Simulation summary

| formula | symmetry | theory | result |
|---|---|---|---|
| V₂MoPd₉ | P4/mmm | DFT (r2SCAN) | n(V 3d) per atom summed over filled states 3.6; centroid of the occupied V 3d PDOS (EF = 0) -1.98 eV; n(Mo 4d) per atom summed over filled states 5.0; centroid of the occupied Mo 4d PDOS (EF = 0) -2.90 eV; n(Pd 4d) per atom summed over filled states 9.3; centroid of the occupied Pd 4d PDOS (EF = 0) -3.25 eV |
| K₃Nb₃O₆(BO₃)₂ | P31m | DFT (r2SCAN) | n(O 2p) per atom summed over filled states 4.9; barycentre of the filled part of the O 2p band referenced to the valence band edge Ev -2.34 eV |